4H-Ag (P6_3/mmc)
functional: RPBE
density of states within about 0.2 eV of the Fermi energy: 0.268 states/eV per atom
average Fermi velocity: 13.82 10⁵ m/s

TaNb3C4 (Pm-3m)
functional: PBE
density of states within about 0.4 eV of the Fermi energy: 0.362 states/eV per atom

Ge1 Si1 W1 (P4/mmm)
functional: PBE
density of states within about 0.4 eV of the Fermi energy: 0.203 states/eV per atom

B3NP2 (Imm2), (100) surface, 9.0 Å film
functional: MACE-MPA-0 (machine-learned potential)
surface energy per unit area: 1.12 J/m2

Al2 Ga1 In1 N4(11-20) surface (P3m1), film thickness 4.9 Å
functional: MACE-MPA-0 (machine-learned potential)
surface energy per unit area: 1.61 J/m2

Ca1 Cl1 H1(11-20) surface (P6_3/mmc), film thickness 3.8 Å
functional: PBE+D3(BJ)
remark: doubtful: it includes the strain energy of another functional's geometry
surface energy per unit area: 0.54 J/m2

LuY2Ni3Sb3 (P3m1)
functional: PET-OMat-S+D3(BJ) (machine-learned potential)
formation enthalpy: -0.94 eV/atom

Ge1 Sb1 Sc1 Te4 (R3m), lithium incorporated on the germanium sublattice, 1 in every 4 substituted
functional: rev-vdW-DF2
a-axis lattice constant: 4.175 Å
c lattice constant: 40.94 Å
mean dopant–neighbour distance over the 6 closest atoms: 2.929 Å
volumetric strain based on volume per atom: -1.271 %